Simulation summary

crystal & space group & system & method & remark & result \\
\hline
4H-CSi & P6_3mc & B_Si–Sc_Si, 4H polytype, charge -1, spin 1/2, on the hexagonal site of Si and the quasi-cubic site of Si, about Cs symmetry, nucleus: Sc with 5 C at 2.09 to 2.81 Å, part of the defect, 2.15 Å from the atom with the most spin & hybrid DFT (HSE06) & - & local spin population from Voronoi analysis 0.108 electrons; integrated s spin density inside the atomic PAW sphere 0.009 electrons; Np↑ − Np↓ in the atom's PAW sphere 0.031 electrons; d-orbital spin population in the atom's PAW sphere 0.101 electrons \\
c-Si & - & Pt_Si–C_i, net spin moment: 1 μB for charge +1, 0 μB for charge 0, metastable defect configuration for charge 0 & HISS + one-dimensional multiphonon theory with HSE06 coupling & the same atoms are lower as another defect; a lower electronic state was found; other routes probably dominate; such values missed their lab check badly, and real capture can be far faster & direct nonradiative multiphonon hole capture cross section at room temperature, initial charge state 0 8e-22 cm² \\
a-Ga2O3 & - & reaction Ga-O + NH3 → Ga-NH2 + H-O of one molecule with one Ga-O bond, averaged over 3 representative bonds & r²SCAN+rVV10 & barely checked against measurements; a learned potential made the glass; probably about 0.2 eV too low, to judge by coupled cluster on molecules; the search is unsure in glasses with a metal; at some sites the attacked bond doesn't fully break; a higher saddle may lie on the way; at some sites it includes a lasting rearrangement of the glass & saddle-point energy (isolated molecule + pristine glass taken as zero) 2.16 eV \\
wurtzite GaN & P63mc & Be on Ga's site next to Fe on Ga's site, in its lowest form at each charge & hybrid DFT (HSE06) & its two charges lie on unlike sites or axes; it may have changed its form; not checked against measurements & Fermi level above EV at which the stable charge state changes between +1 and 0, for a hydrostatic volume change of +1.5% 0.001 eV \\